{"formula": "orthorhombic Ta₅V₅Ge₆", "sg": "Amm2", "case": "point defect Sn_Ge (site 2 of 4), 1-in-12 replacement", "xc": "r2SCAN+SOC", "DOS within ~0.4 eV of EF [states/eV per atom]": 0.603}
{"formula": "A15 Ta₃Au", "case": "point defect Zr_Au, 1-in-8 replacement", "xc": "HSE06", "DOS within ~0.4 eV of EF [states/eV per atom]": 0.798}
{"formula": "rhombohedral Hf₃Ti₄N₇", "sg": "R3̄m", "case": "point defect H_N (site 4 of 4), x_H = 14.3%", "xc": "r2SCAN+D3(BJ)", "DOS within ~0.4 eV of EF [states/eV per atom]": 0.376}
{"formula": "cubic ScZrRuIr", "sg": "F4̄3m", "case": "point defect Hf_Sc, 1-in-8 replacement", "xc": "BLYP", "DOS within ~0.4 eV of EF [states/eV per atom]": 0.467}
{"formula": "eta-carbide-type Ti₃Cu₃O", "case": "point defect In_Cu (12-fold site), 1-in-12 replacement", "xc": "PBEsol", "remark": "doubtful: the average over energy may be far from the value at the Fermi level itself, and can even change the other way", "DOS within ~0.4 eV of EF [states/eV per atom]": 0.871}
{"formula": "EuGe2-type BaSi₂", "case": "point defect Ta_Ba, 1-in-9 replacement", "xc": "rev-vdW-DF2", "DOS within ~0.4 eV of EF [states/eV per atom]": 0.396}
{"formula": "monoclinic Fe₇Pt₃Ni₂", "sg": "P2/m", "xc": "PBEsol", "DOS within ~0.4 eV of EF [states/eV per atom]": 0.967, "electron spin polarization in an energy window around EF [%]": -32.60, "largest local magnetic moment (spin contribution) [Bohr magnetons]": 2.722}
{"formula": "rhombohedral Ca₄Pt₃", "sg": "R3̄m", "case": "point defect Ptᵢ×, calculated in a cell of 28 atoms", "xc": "HSE06", "DOS within ~0.4 eV of EF [states/eV per atom]": 0.264}
{"formula": "orthorhombic BaAuIn₂Ge", "sg": "Fmm2", "xc": "WC", "DOS within ~0.4 eV of EF [states/eV per atom]": 0.352}
{"formula": "orthorhombic ZrTi₂VSi₈", "sg": "Amm2", "xc": "r2SCAN", "DOS within ~0.4 eV of EF [states/eV per atom]": 0.363}
{"formula": "cubic MnNiSn", "sg": "F4̄3m", "case": "point defect Fe_Ni, 1-in-8 replacement", "xc": "BLYP", "remark": "doubtful", "DOS within ~0.4 eV of EF [states/eV per atom]": 0.629, "electron spin polarization in an energy window around EF [%]": 26.56, "total spin magnetic moment of the cell [Bohr magnetons]": 22.52, "largest local magnetic moment (spin contribution) [Bohr magnetons]": 3.204}
{"formula": "hexagonal Rh₂Al₅", "sg": "P6₃/mmc", "case": "point defect Sn_Al (next to 8 Al and 4 Rh), 1-in-20 replacement", "xc": "HLE17", "DOS within ~0.4 eV of EF [states/eV per atom]": 0.228}